First-principles data

1. MgBeAl2Si2N6 (P1, no. 1): r2SCAN0 magnetic moment 0.00 μB per atom
2. CaAl2Si2-type BaCd2As2 (P-3m1): r2SCAN+rVV10 volume 27.2 Å³ per atom
3. In3Al7Sb10 (Cm, no. 8): r2SCAN+rVV10 magnetic moment 0.00 μB per atom
4. BaIr2B2 (I4/mmm, no. 139), face: (0 0 1): r2SCAN share of the equilibrium shape on {001} 29 %
5. SrLaAlHfO6 (R3, no. 146): r2SCAN magnetic moment 0.00 μB per atom
6. RaMo6O12 (P1, no. 1): HSE06 calculated band gap 0.94 eV
7. Pd5AlSi (P4/mmm): r2SCAN bulk modulus 181 GPa
8. HZO(11-1) surface (P-1, no. 2), against: InP: HSE06, as a correction to r2SCAN ionisation energy by HSE06 7.89 eV, electron affinity by HSE06 2.52 eV